DFT results

formula & space group & method & net moment [μB per atom] \\
\hline
V2Fe4AlSi & R-3m & r²SCAN & 0.00 \\